Computed values

SnPbSi3CGe4 (space group Cm), (010) face, 7.8 Å thick film by r2SCAN → density of states within about 0.2 eV of the Fermi level 0.254 states/eV per atom
Ta2WMo2 (space group Fmmm), (010) surface, 4.6 Å film by EAM (force field) → surface energy 2.17 J/m²
ordered W0.5Mo0.5Se1.5Te0.5 (space group Pmc2_1), free-standing 2D crystal, 1L by HSE06@PBE (remark: doubtful) → electron affinity 3.51 eV
TaNb3O8 (space group Cmmm), neutral Nb vacancy (site 2 of 2), 24-atom cell by r2SCAN → mean outward shift of the defect site's first shell of neighbours 0.155 Å, largest shift of a host atom 0.301 Å
WMoC (space group P2_1/c) by PET-MAD-S 1.6 (machine-learned potential) → formation energy -0.10 eV per atom
Al3NPSb (space group Cm), (010) face, 5.4 Å thick film by r2SCAN → mean distance to the nearest neighbour 2.078 Å, distance between the film's outermost nuclei 4.787 Å, shortest distance between two atoms 1.804 Å
FeNiZnSn (space group P4mm) by MACE-MPA-0 (machine-learned potential) (remark: doubtful: it relaxed to a cell whose proportions differ from the given one's by over 8%; without LO-TO splitting) → highest zone-center phonon frequency 177 cm⁻¹
Cu2Al3 (space group I4/mmm), (101) face, 10.9 Å thick film by r2SCAN → theoretical band gap 0.00 eV
CaFe2PAs (space group I4mm), neutral vacancy on the P sublattice, 25-atom simulation cell by PBEsol → mean outward shift of the defect site's first shell of neighbours -0.153 Å, largest shift of a host atom 0.160 Å
Zr2Ir (space group I4/mcm), (101) face, 6.4 Å thick film by PET-OMAD-S (machine-learned potential) → surface energy 1.85 J/m²
alpha-cristobalite silicon dioxide by HSE06 → theoretical widest gap near the Fermi level 7.398 eV, theoretical gap between filled and empty levels 7.398 eV [expt.: SiO2 (phase not stated): band gap 9.0 eV (300 K)]
TiMoSi (space group Ima2), Ta substituting for Mo, 25% Ta by r2SCAN → density of states within about 0.4 eV of the Fermi level 0.665 states/eV per atom
LuN (space group Fm-3m), (001) surface, 11.8 Å film by LDA → work function 3.50 eV
Al2B2As3Sb (space group Cm), (010) surface, 5.6 Å film by PBEsol → surface energy 0.80 J/m²
NbW3S7Se (space group P3m1), S-site Cl (site 1 of 7), 1/21 substitution by r²SCAN+D3(BJ) (remark: doubtful: the average over energy may be far from the value at the Fermi level itself, and can even change the other way) → density of states within about 0.4 eV of the Fermi level 0.180 states/eV per atom
CaH2O2 (space group P-3m1), sheet, 2 layers by LDA → electron affinity 1.11 eV
Mo2CoS4 (space group C2/m), (100) face, 5.5 Å thick film by PBEsol → work function 3.92 eV
ordered W0.75Mo0.25Se2 (space group P-6m2), neutral vacancy on the Se sublattice (site 4 of 4), 36-atom simulation cell by GFN1-xTB (tight binding) → theoretical widest gap near the Fermi level 0.521 eV, theoretical gap between filled and empty levels 0.521 eV
δ′-Ti2N (space group I41/amd) by rev-vdW-DF2 → density of states within about 0.2 eV of the Fermi level 0.425 states/eV per atom
rock-salt LaAs (space group Fm-3m), neutral As vacancy, 32-atom cell by PBE → density of states within about 0.4 eV of the Fermi level 0.298 states/eV per atom
SnF4 (space group I4/mmm), sheet, 4 layers by PBE+D3(BJ) → cleavage energy 0.31 J/m²
CdPbSSe (space group R3m) by PBE (remark: doubtful: it includes the strain energy of another functional's geometry) → formation energy -0.49 eV per atom
NaCl-type lanthanum monoselenide, neutral vacancy on the Se sublattice, 32-atom simulation cell by LDA → mean outward shift of the defect site's first shell of neighbours 0.026 Å, largest shift of a host atom 0.026 Å
InAl2PAs2 (space group Imm2) by HSE06 → theoretical band gap 1.95 eV